{"formula": "SrPbCu2As2", "sg": "P-3m1", "xc": "WC", "density of states within about 0.2 eV of the Fermi level [states/eV per atom]": 0.229}
{"formula": "Mg2Cd4SeSTe4", "sg": "Cm", "xc": "DFT-HSE06", "mean distance from S to its 4 nearest neighbours [Å]": 2.591, "mean distance from Se to its 4 nearest neighbours [Å]": 2.689}
{"formula": "LiNa3Cs4Se4", "sg": "I-42m", "xc": "DFT-r2SCAN", "static permittivity": 8.9}
{"formula": "CuMn5", "sg": "Cmmm", "xc": "SevenNet-0 (machine-learned potential)", "remark": "doubtful: it relaxed to a cell whose proportions differ from the given one's by over 8%; without LO-TO splitting", "top optical phonon [cm-1]": 300}
{"formula": "TaZrAl", "sg": "Cmme", "xc": "HSE12", "theoretical band gap [eV]": 0.00}
{"formula": "Ca4SeTe3", "sg": "Cmmm", "xc": "SevenNet-l3i5 (machine-learned potential)", "lowest optical phonon at the zone centre (negative if imaginary) [cm⁻¹]": 48.95}
{"formula": "PdCoMn4Ti6", "sg": "I4/mmm", "xc": "DFT-PBEsol", "volume [Å³/atom]": 13.1}
{"formula": "Li4NCl", "sg": "R-3m", "case": "-1% (0001) biaxial strain", "xc": "rev-vdW-DF2", "volume [Å³/atom]": 12.7}
{"formula": "Ag2Na2Cl3Br", "sg": "P4/mmm", "xc": "vdW-DF-cx", "longitudinal speed of sound in a polycrystal [km/s]": 3.585, "transverse speed of sound in a polycrystal [km/s]": 1.625, "elastic Debye temperature [K]": 194.4}
{"formula": "Zn6Ti3Si2Ge", "sg": "C2/m", "xc": "DFT-r2SCAN", "density of states within about 0.4 eV of the Fermi level [states/eV per atom]": 0.321, "highest zone-centre vibration of the computed cell [cm⁻¹]": 343.1, "energy of mixing from TiZn2Si and TiZn2Ge in the P4/mmm structure [meV/atom]": 1.301}
{"formula": "Au2InZn3", "sg": "P-4m2", "xc": "optB88-vdW", "energy of formation [eV/atom]": -0.16}
{"formula": "Ta2CN", "sg": "P3m1", "case": "-2% biaxial strain in the (0001) plane", "xc": "DFT-r2SCAN", "remark": "without LO-TO splitting", "top optical phonon [cm-1]": 698}